Simulation summary

r²SCAN predicts that CsGdCoO3 [Cmcm] has a Curie temperature of 31 K and a mean field temperature of 98 K.
r²SCAN gives Y8Sn5Sb (yttrium tin antimonide) [I-4] a Curie temperature of 27 K, a mean field temperature of 30 K, a Curie Weiss temperature of 30 K and a magnon bandwidth of 186 meV.